Calculated properties

Compound	Symmetry	Case	Theory	Remark	Minimum gallium-phosphorus bond length at the dislocation core [Å]	Longest Ga–P bond length in the core [Å]	P–P bond distance in the core [Å]	Ga–Ga bond distance in the core [Å]
cubic GaP	F-43m, no. 216	non-dissociated screw dislocation, b = 1/2⟨110⟩, ξ ∥ ⟨110⟩, most favourable core geometry identified, periodic array of dipoles with cores spaced 19 Å	DFT-r2SCAN	not checked against measurements	2.29	2.51	2.27	2.48